{"formula": "Cu2SCl", "sg": "P-4m2", "xc": "r2SCAN", "theoretical density [g/cm³]": 4.36, "energy above the convex hull of competing phases [meV atom⁻¹]": -6, "cohesive energy per atom [eV atom⁻¹]": 3.48, "Fermi-level density of states [per eV per atom]": 0.53}
{"formula": "YTe₂Se", "sg": "Cmcm", "xc": "r2SCAN", "ħω_p,a [eV]": 8.14, "b-axis plasma frequency [eV]": 0.42, "c-axis plasma frequency [eV]": 8.11, "average in-plane plasma frequency (r2SCAN) [eV]": 8.12}
{"formula": "NbVO₅", "sg": "Cc", "xc": "r²SCAN+U", "remark": "without LO-TO splitting", "highest-frequency Γ mode without LO–TO splitting [cm⁻¹]": 1012}
{"formula": "MnBe₂As₂", "sg": "P3̄m1", "xc": "r2SCAN", "calculated energy gap [eV]": 0.00}